Crystal	Symmetry	System	Method	Remark	Dissolution energy of Mg with elemental bulk Mg and Ta as reference states [eV]
Ta4N5	I4/m	Mg-for-Ta substitution (Mg_Ta)	RPBE on r2SCAN geometries	not checked against measurements	0.15